DFT results

Task: estimate the r²SCAN result for CoLi2Ge in F-43m.
Answer: magnitude of the spin polarization at the Fermi level 15 %

Q: What does r²SCAN give for Pd2ScGe in Fm-3m?
A: The crystallographic density D_x is 8.58 g/cm^3, the ΔE vs. competing phases is 92 meV/atom, the E_coh is 4.81 eV/atom and the electronic density of states at the Fermi level N(E_F) is 0.43 per eV per atom.

Task: estimate the r²SCAN result for Na3SbS3 in R3m.
Answer: electronic part of the relative permittivity at the r²SCAN level 3.85

Q: What does r²SCAN, averaged at 300 K give for Sc2MgO4 in Pnma?
A: The avg. m_h* is 2.34 m₀.

Task: estimate the HSE06 result for PbSe6Br2 in C2/m.
Answer: theoretical E_g 1.97 eV

Task: estimate the DD-r²SCANH with spin-orbit coupling result for NbMoO6H in P2_1.
Answer: minimum direct energy gap less the fundamental gap with the dielectric-dependent hybrid DD-r²SCANH 0.12 eV

Task: estimate the r²SCAN result for Hg5Mg6 in Ibam.
Answer: crystallographic density D_x 8.05 g/cm^3, ΔE vs. competing phases 35 meV/atom, E_coh 1.33 eV/atom and electronic density of states at the Fermi level N(E_F) 0.35 per eV per atom

Task: estimate the PBEsol with the coupling to phonons result for Nb2BAs in P63/mmc.
Answer: electronic specific heat coefficient γ 3.73 mJ/(mol K²)